First-principles data

crystal; system; theory; remark; isotropic part of the 75As hyperfine tensor at the atom with the largest spin, charge state -1 [MHz]
As_Si substitution at a Si dangling-bond site with two N and one O neighbours, near the Si2N2O/Si(001) interface; 3.4 Å into the a-Si2N2O from interface 2; hybrid DFT (HSE06); "one site in one model; this method missed its lab check"; 88.0
substitutional As on the Ga site near the interface of HfO2 on GaAs(110); d = 1.1 Å from interface 2 on the GaAs side, lower GaAs (110) face contacting HfO2, 3×As + 1×O coordination; hybrid DFT (HSE06); "one site in one model; this method missed its lab check"; 330.1